Calculated properties

We ran PBEsol on HSE06 geometries on Mg on B's site next to Mg on B's site in BN (F-43m) (charge -1, spin 1/2, about C2v symmetry, nucleus: N with 2 B at 1.46 Å and 2 Mg at 1.86 Å, with the most spin) and found that its isotropic ¹⁴N hyperfine coupling a is 8.74 MHz, its axial ¹⁴N hyperfine coupling b (A∥ = a + 2b) is 20.9 MHz and its net spin on the atom (in its Voronoi cell) is 0.385 electrons.
When the reaction Mg(acnac)* + F* → Mg vacancy + MgF(acnac)(g) (acnac = 4-iminopent-2-en-2-olate) at a top Mg atom (originally bonded to 5 F) on MgF<sub>2</sub>(110) (periodic surface cell, 1.58 nm² in area) is calculated with r2SCAN+rVV10 (remark: not checked against measurements), the desorption energy of the etch product is 5.69 eV.
We ran r2SCAN+rVV10 on the reaction Si-O + CH3OH → Si-OCH3 + H-O of one molecule with one Si-O bond in bridged organosilica glass (SiCOH) with 25% CH<sub>2</sub> and 75% O bridges (simulated as Si<sub>32</sub>C<sub>16</sub>O<sub>48</sub>H<sub>32</sub>) (single typical site: bond length 1.62 Å, Si under attack with 4 O neighbors, departing O with 2 Si neighbors and a bond angle of 128°) (remark: barely checked against measurements; the glass is a bond-switching model; probably about 0.2 eV too low, to judge by coupled cluster on molecules) and found that its transition-state energy (relative to the free gas and the empty glass) is 1.68 eV and its activation barrier (from the molecule's lowest state beside the bond) is 2.27 eV.
When GaAlAs2 (P-4m2) with Zn on 12.5% of the Ga sites (1.4×10²¹ cm⁻³) (ordered alloy, periodic array of neutral dopants, at the undoped r2SCAN lattice, no spin-orbit coupling) is calculated with LAK on r2SCAN geometries (remark: the same calculation in HSE06 missed its lab check), the computed change in the band gap on doping (between the host-like band edges) is 0.024 eV.
When gold at the gallium position in IGZO (P2/m, No. 10) (Ga and Zn ordered in rows, charge -1, spin 1/2, about Cs symmetry, nucleus: O with 2 Zn at 1.90 Å, 1 Ga at 1.94 Å and 1 Au at 2.35 Å, 2.35 Å from the atom with the most spin) is calculated with r2SCAN on HSE06 geometries (remark: in a test radical the isotropic part was over 25% off the all-electron value), the isotropic ¹⁷O hyperfine coupling a is -31.8 MHz and the axial ¹⁷O hyperfine coupling b (A∥ = a + 2b) is -11.2 MHz.
We ran optB86b-vdW on r2SCAN geometries on iridium diffusion via vacancies in molybdenum monocarbide (P-6m2, No. 187) (replacing molybdenum, with a molybdenum-site vacancy as its partner) (remark: not checked against measurements) and found that its solute-vacancy binding energy (positive if they attract) is 0.52 eV.
When SiHCl<sub>3</sub> on the Ni/Si-terminated (111) surface of NiSi at an initial CO coverage of 8.6 nm⁻² (slab area 1.16 × 10⁻¹⁴ cm² per cell) is calculated with rev-vdW-DF2 (remark: the surface itself rearranges), the net Bader charge on the adsorbate is 0.02 e, the work function change on adsorption is -0.25 eV and the highest harmonic wavenumber of the adsorbate is 2240 cm-1.
We ran CCSD(T)//ωB97X-D3(BJ) on the gas-phase formation of Si(NH<sub>2</sub>)<sub>4</sub> and CH<sub>4</sub> from Si(CH<sub>3</sub>)(NH<sub>2</sub>)<sub>3</sub> and NH<sub>3</sub> by protonolysis and found that its reaction enthalpy at 298 K is -73.5 kJ/mol.
We ran r2SCAN on Re at the coincidence interface of Cu(111) with bcc Ta(110) (one solute atom per 0.78 nm², matched at 14:10 surface cells, rotated by 10.2°, Ta strained by 3.1% and -2.7%) (remark: this method missed its lab check; an idealized interface, with no sites tried inside the Ta; the conductor would break within itself first) and found that its Rice-Wang change in the work of separation per solute atom (negative if embrittling) (solute on the Cu fracture surface) is 1.51 eV and its change in the work of separation per area (solute on the Cu fracture surface) is 0.31 J/m².
We ran LC-ωPBE-D3(BJ)/SMD//B3LYP-D4 with no outer waters on the aqueous conversion of [Co(C2H8N2)3]²⁺ (octahedral, quartet, ligand bound by 6 amine N) to [Co(C2H8N2)3]²⁺ (octahedral, doublet, ligand bound by 6 amine N) (ligand, in any protonation state: ethylenediamine) (remark: not checked against measurements) and found that its standard Gibbs energy change at 25 °C is 20.5 kJ/mol.
When Zn(C<sub>2</sub>H<sub>5</sub>)<sub>2</sub> on Mo(110) with 3.6 preadsorbed C<sub>2</sub>H<sub>5</sub> per nm² (slab area 1.12 × 10⁻¹⁴ cm² per cell) is calculated with r2SCAN+rVV10//rev-vdW-DF2 (remark: the same calculation in rev-vdW-DF2 missed its lab check on clean surfaces; the layer rearranges into a higher form than its reference, and a lower one may exist; an adsorbed state may be short-lived), the adsorption energy (negative if bound) is -1.74 eV.
When rhodium at the hafnium position in ordered Hf<sub>0.5</sub>Zr<sub>0.5</sub>O<sub>2</sub> (Pc, No. 7) (net spin moment: 1 μB for charge -2, 0 μB for charge -3, metastable defect configuration for charge -2) is calculated with r2SCAN (remark: the host also self-traps holes; such barriers missed their lab check, and real ones can be far lower), the Marcus capture barrier (hole capture at charge -3) is 0.65 eV.
We ran HSE06 on gallium at the indium position next to an indium vacancy in bixbyite indium(III) oxide (Ia-3, No. 206) (at In sites with 6 O neighbors (average 2.19 Å) and 6 O neighbors (average 2.19 Å), spin moment 3 μB in the +2 charge state and 2 μB in the +1 charge state) (remark: the same atoms are lower as another defect; the carrier changes its orbital on the way; from an extrapolated curve; such barriers missed their lab check, and real ones can be far lower) and found that its classical capture barrier from the configuration-coordinate curves (electron capture at charge +2) is 0.19 eV.
We ran r2SCAN+rVV10 on a bilayer of WSiGeN4 (N-Si-N-W-N-Ge-N from the bottom) with its upper layer shifted 7/12 of the cell's long diagonal from AbBcBbA AbBcBbA stacking (sites lettered from the bottom, anions in capitals, AbBcBbA BcCaCcB is at 1/3) (remark: not checked against measurements) and found that its energy relative to AbBcBbA BcCaCcB stacking is 4.26 meV per unit cell, its interlayer spacing between the facing atomic planes is 2.949 Å and its electrostatic potential step (vacuum above minus below) is -1104.3 mV.
When an O atom (bonded to 1 In and 3 Zn at 1.95 to 2.25 Å) in a-In–Ga–Zn–O with cation ratio In:Ga:Zn = 3:2:1 (pristine, quenched model 7) is calculated with HSE06 on r2SCAN geometries (remark: such values missed their lab check; a learned potential made the glass; the sign means little, as η is near 1), the quadrupole coupling C_Q of ¹⁷O is -2.08 MHz.
We ran harmonic transition-state theory on RPBE//rev-vdW-DF2 on the reaction Ir(cod)(Cp)* → Ir(cod)* + (Cp)* on Ir(211) (cod: 1,5-cyclooctadiene) (remark: the path may rise further; only an estimate, as no saddle converged) and found that its log10 of the backward rate constant in s⁻¹ (300 °C, per site at unit coverages) is -16.0 and its log10 of the reaction probability per collision from the gas (300 °C) is -6.0.
When a single W adatom on Al(111) with Ti in a quarter of its top layer is calculated with r2SCAN+rVV10 (remark: this method missed its lab check on metal adatoms; the added element's arrangement is assumed), the adsorption energy from the free atom (negative if bound) is -3.811 eV.
We ran ωB97M-V/SMD//B3LYP-D4 with no outer waters on [GeCl(OH)<sub>2</sub>]⁻ dissolved in water (singlet trigonal-pyramidal species) and found that its Wiberg bond order from Ge to Cl is 0.59, its lowest Wiberg bond order from Ge to hydroxide is 0.71 and its highest Wiberg bond order from Ge to hydroxide is 0.74.
We ran HSE06 ΔSCF on r2SCAN+rVV10 geometries on a surface N atom (bonded to 3 Al, and to Hf of the adsorbate; level with the adsorbate-free surface's top heavy atom) beside intact adsorbed Hf(NEtMe)4 on bare AlN(10-10) (coverage 0.59 per nm²) (remark: its lab check passed, but had no case like this; partly dissociated, with a bond stretched by over 18%; at best metastable, as a reacted form is lower) and found that its core-level N 1s binding energy (from the vacuum level of the adsorbate-free surface, calibrated to one measured line) is 400.89 eV and its core-level N 1s binding-energy shift (relative to the substrate's own line) is -0.23 eV.
When polar o-HfO<sub>2</sub> co-doped on the cation sublattice with Mg (3.12%) and Mo (3.12%) (0 GPa, one Hf<sub>30</sub>MgMoO<sub>64</sub> quasirandom supercell, spatially uniform +P to −P switching, cross-plane oxygen motion through Pbcm) is calculated with LDA (remark: the same calculation in r2SCAN+rVV10 missed its lab check; real films switch at far lower fields), the intrinsic coercive field from the path's steepest slope (forward) is 19.2 MV/cm and the intrinsic coercive field from the path's steepest slope (backward) is 20.2 MV/cm.
When H2 adsorbed on Si-terminated tetragonal WSi2(112) precovered with 14.5 Si per nm² (1.24 nm² cell) is calculated with r2SCAN+rVV10//rev-vdW-DF2 (remark: the same calculation in rev-vdW-DF2 missed its lab check on clean surfaces; the surface itself rearranges; the layer rearranges into a lower form than its reference; an adsorbed state may be short-lived; the search may have missed a lower arrangement of the layer), the adsorption energy (negative if bound) is -0.27 eV and the change in adsorption energy from the clean surface (positive if weaker) is -0.22 eV.
We ran PBEsol on HSE06 geometries on scandium at the hafnium position in o-hafnia (Pca2<sub>1</sub>, No. 29) (charge +1, spin 1, about C1 symmetry, nucleus: Hf with 7 O at 2.02 to 2.25 Å, 2.25 Å from the atom with the most spin) (remark: a lower, rearranged state exists; the electron may be partly the host's own) and found that its net spin on the atom (in its Voronoi cell) is -0.010 electrons.
When the reaction TiF4* → TiF3* + F* on Si-terminated C54-TiSi2(111) precovered with 5.9 I per nm² (1.36 nm² cell) is calculated with harmonic transition-state theory on r2SCAN+rVV10//rev-vdW-DF2 (remark: the same calculation in rev-vdW-DF2 missed its lab check on clean surfaces' barriers; the layer has a lower arrangement that the search missed; the surface itself rearranges; a lower path, on which other bonds change too, may exist; DFT didn't follow the whole path; may be too fast, as any rise to the separated fragments isn't counted), the log10 of the forward rate constant in s⁻¹ (200 °C) is -7.3, the log10 of the forward rate constant in s⁻¹ (300 °C) is -4.3, the log10 of the forward rate constant in s⁻¹ (400 °C) is -2.1 and the log10 of the reaction probability per collision from the gas (300 °C, if the layer doesn't block it) is -16.9.
When interstitial Cl in amorphous In-Ga-Zn oxide (In:Ga:Zn = 1:1:2) (Fermi level at the conduction band minimum, against ½Cl2) is calculated with HSE06 (remark: a learned potential made the glass; not checked against measurements), the standard deviation over sites of the formation energy (charge -1) is 0.38 eV.
We ran r2SCAN+rVV10 on layered hexagonal AlN alloyed with Mg and Zr (16.7% and 16.7% of the cation sublattice, respectively), flat layers imposed (Al<sub>32</sub>Mg<sub>8</sub>Zr<sub>8</sub>N<sub>48</sub> SQS supercell, one configuration, coherent with wurtzite (0001) at -1% biaxial strain) and found that its volume per cation site is 20.53 Å³, its c/a ratio is 1.432 and its mean in-plane stress (positive if tensile) is -30.9 GPa.
When Hf on Al's site in Ga7AlAs8 (F-43m) (an ordered alloy) is calculated with r2SCAN, the distance from the Hf atom to its nearest neighbour, As (charge 0) is 2.57 Å and the displacement of the Hf atom from the lattice site (charge 0) is 0.03 Å.
When an O atom (neighbours Zn at 1.93 Å (which has 4 O), Zn at 1.94 Å (4 O), Zn at 1.94 Å (4 O), In at 2.26 Å (6 O)) in non-crystalline In-Zn oxide of metal composition In:Zn = 1:3 (pristine, quenched model 5) is calculated with LAK ΔSCF on r2SCAN geometries (remark: not checked against measurements; a learned potential made the glass), the core-level O 1s binding-energy shift (relative to its element's mean in the defect-free film) is -0.21 eV.
When a molybdenum interstitial in α-aluminum oxide (R-3c, No. 167) (total magnetic moment 1 μB for q = +1 and 0 μB for q = 0) is calculated with r2SCAN (remark: such values missed their lab check), the relaxation energy (charge +1, from the geometry of charge 0) is 1.10 eV, the Huang Rhys factor (charge +1, from the geometry of charge 0) is 13, the effective phonon energy (charge +1, along the +1/0 configuration coordinate) is 78 meV, the relaxation energy (charge 0, from the geometry of charge +1) is 1.08 eV, the Huang Rhys factor (charge 0, from the geometry of charge +1) is 13 and the effective phonon energy (charge 0, along the +1/0 configuration coordinate) is 77 meV.
When Rh(100) slab, initially bare, with Br surface coverage of 7.0 atoms per square nanometre (periodic surface cell, 1.15 nm² in area) is calculated with r2SCAN+rVV10 (remark: from a provisional projection; its electronic state is in doubt; r2SCAN+rVV10's magnetism here may be an artefact), the mean Br-Rh ICOHP (added Br bonded to 4 Rh) is -1.38 eV and the mean Br-Rh bond order ICOBI (added Br bonded to 4 Rh) is 0.20.
We ran r2SCAN on r2SCAN+rVV10 geometries on a C atom (bonded to 3 H and C; one of 6 alike) of intact adsorbed SiH2(NHtBu)2 on hydroxylated monoclinic ZrO2(-111), with 4.5 bridging OH per nm² (coverage 0.75 per nm²) (remark: a bond of the surface opens) and found that its Bader charge of C (ground state) is 0.01 e, its Bader charge of C (with the core hole, counting its charge) is -1.09 e, its adsorbate's gain of Bader electrons with the core hole (which overstates the charge transfer) is 0.12 and its range of the initial-state C 1s shifts over the like atoms (highest less lowest) is 0.46 eV.
We ran harmonic transition-state theory on rev-vdW-DF2 on Si<sub>3</sub>H<sub>8</sub>* → SiH<sub>3</sub>SiHSiH<sub>3</sub>* + H* on a RuSi(110) slab (CsCl type, Ru/Si-terminated) with a preadsorbed O coverage of 12.3 nm⁻² (slab area 0.97 × 10⁻¹⁴ cm² per cell) (remark: this method missed its lab check on clean surfaces' barriers; the layer has a lower arrangement that the search missed; the barrier may be too high, as the path starts above the reactants' lowest state; the surface itself rearranges; counts from the reactant's rearranged layer; the top may be too high, as its layer is in a higher form than the reactant's; the search may have missed a lower arrangement of the layer; may include a further rebuilding of the surface; a lower path, on which other bonds change too, may exist; any barrier to entering the layer is left out) and found that its log10 of the reaction probability per collision from the gas (300 °C, if the layer doesn't block it) is -6.1.
When tin at the arsenic position in zincblende gallium(III) arsenide (F-43m, No. 216) (charge 0, spin 1/2, about C1 symmetry, nucleus: As with 4 Ga at 2.44 to 2.46 Å, 4.06 Å from the atom with the most spin) is calculated with HSE06 (remark: probably depends on the cell's size; sensitive to the k-mesh), the quadrupole coupling eQVzz/h of ⁷⁵As is 15.1 MHz, the field-gradient asymmetry η is 0.70, the net spin on the atom (in its Voronoi cell) is 0.047 electrons, the net s spin on the atom (in its PAW sphere) is 0.001 electrons, the net p spin on the atom (in its PAW sphere) is 0.027 electrons and the net d spin on the atom (in its PAW sphere) is 0.001 electrons.